DFT results

* amorphous In-Ga-Zn oxide (In:Ga:Zn = 1:3:6), Zn atom (bonded to 5 O; 3.78 Å from the defect) at an O vacancy (charge +2; the missing O was bonded to 2 Ga and 1 Zn; nearest metals Ga at 1.8 Å, Zn at 1.9 Å, Ga at 2.7 Å, In at 3.1 Å and Zn at 3.1 Å): DFT (r2SCAN) (remark: not checked against measurements; a learned potential made the glass; without the cell's charged background, about 0.2 eV higher per unit of positive charge; with the core hole its sign may differ) initial-state zinc 1s core-electron binding energy minus its mean value in the film without defects -0.46 eV, initial-state contribution to the Zn 1s binding energy shift, referenced to the same atom with no defect present -0.31 eV
* Ga-Zn-O in the amorphous phase (Ga:Zn at. ratio 1:5), Zn atom (neighbours O at 1.94, 1.98 and 2.05 Å; H at 1.66 Å; nearest metal Zn at 2.84 Å; 1.66 Å from the defect) at an O vacancy holding two H (charge 0; as two H on metals; the missing O was bonded to 2 Ga and 1 Zn; nearest metals Ga at 1.8 Å, Zn at 2.0 Å, Ga at 2.8 Å, Zn at 3.2 Å and Zn at 3.3 Å): DFT (r2SCAN) (remark: not checked against measurements; a learned potential made the glass; includes a lasting rearrangement of the glass; with the core hole its sign may differ) initial-state zinc 1s core-electron binding energy minus its mean value in the film without defects 0.50 eV, initial-state contribution to the Zn 1s binding energy shift, referenced to the same atom with no defect present 0.37 eV
* In-Zn-O in the amorphous phase (In:Zn at. ratio 1:5), Zn atom (bonded to 4 O; to 3 O without the defect; 2.37 Å from the defect) at interstitial H (charge -1; as a hydroxyl; nearest metals Zn at 2.2 Å, Zn at 2.3 Å, Zn at 2.4 Å, Zn at 2.4 Å and Zn at 2.5 Å): DFT (r2SCAN) (remark: not checked against measurements; a learned potential made the glass; metals trap two of the electrons, and in HSE06 such forms are almost never as stable as charge +1; includes a lasting rearrangement of the glass; without the cell's charged background, about 0.2 eV higher per unit of positive charge; with the core hole its sign may differ) initial-state zinc 1s core-electron binding energy minus its mean value in the film without defects 0.06 eV, initial-state contribution to the Zn 1s binding energy shift, referenced to the same atom with no defect present -0.71 eV
* amorphous In-Ga-Zn oxide (In:Ga:Zn = 5:1:6), Zn atom (bonded to 4 O; 3.61 Å from the defect) at interstitial H (charge -1; as H on metal; nearest metals Zn at 1.7 Å, In at 1.9 Å, Zn at 2.2 Å, Zn at 3.3 Å and In at 3.5 Å): DFT (r2SCAN) (remark: not checked against measurements; a learned potential made the glass; usually not the lowest form at this charge; without the cell's charged background, about 0.2 eV higher per unit of positive charge; with the core hole its sign may differ) initial-state zinc 1s core-electron binding energy minus its mean value in the film without defects -0.26 eV, initial-state contribution to the Zn 1s binding energy shift, referenced to the same atom with no defect present -0.39 eV